Calculated properties

Formula; System; Theory; Remark; Result
the reaction Ru(EtCp)2* + H* → Ru(EtCp)* + EtCpH* on Ru(10-15) precovered with 11.8 H per nm²; 1.69 nm² cell, EtCpH: 1-ethylcyclopentadiene; harmonic transition-state theory on RPBE//rev-vdW-DF2; "an adsorbate's ring lies on the surface, and has nearly left its metal; an adsorbed state may be short-lived; the barrier may be too low, as DFT didn't follow the whole path; DFT didn't follow the whole path; may be too fast, as any rise to the separated fragments isn't counted"; "log10 of the site-normalized forward rate constant in s⁻¹ at unit coverages, 200 °C 1.7; log10 of the site-normalized forward rate constant in s⁻¹ at unit coverages, 300 °C 3.7; log10 of the site-normalized forward rate constant in s⁻¹ at unit coverages, 400 °C 5.2"
ferroelectric orthorhombic hafnium oxide; complex formed by Si at the Hf position and Y at the Hf position, charge 0, spin 1/2, about C1 symmetry, nucleus: Hf with 7 O at 2.08 to 2.34 Å, 3.38 Å from the atom with the most spin; PBEsol on HSE06 geometries; "a lower, rearranged state exists; the electron may be partly the host's own; the isotropic part lacks core polarization"; "¹⁷⁷Hf Fermi contact hyperfine interaction -10.9 MHz; dipolar ¹⁷⁷Hf hyperfine coupling constant T (A∥ = a_iso + 2T) 0.33 MHz"
Y₂O₃(111) (bixbyite, clean surface); O atom (bonded to C, and to Y of the surface) of intact adsorbed HCOOH, areal coverage of 0.52 per square nanometer; r²SCAN ΔSCF on r²SCAN+rVV10 geometries; "its lab check passed, but had no case like this; at best metastable, as a reacted form is lower"; "O 1s binding energy (referenced to the vacuum level of the adsorbate-free surface, calibrated to one measured line) 535.35 eV; O 1s CLS relative to the substrate component 1.54 eV; O 1s CLS in the initial-state approximation, relative to the substrate peak 0.25 eV; screening component of the substrate-referenced oxygen 1s binding-energy shift 1.29 eV"
aqueous-phase reaction of HF with SiF₃-SiH₂OH (Si cluster model) that breaks the Si-Si bond; plus 3 explicit H2O, etchant conc. 1 M, proceeding associatively; ωB97M-V/SMD//B3LYP-D4; this method missed its lab check; "ΔGRC relative to isolated reactants (T = 25 °C) 23.3 kJ mol⁻¹; Gibbs energy of the first transition state relative to the separated reactants (Si-F forms, Si-O forms and H transfer, 25 °C) 50.5 kJ/mol; ΔG(separated reactants → intermediate adduct) at 25 °C 29.1 kJ mol⁻¹; ΔG(25 °C) for separated reactants → TS2 (3 H transfers accompanying Si–Si cleavage) 80.5 kJ mol⁻¹; ΔG(separated reactants → product complex) at 25 °C -122.5 kJ mol⁻¹"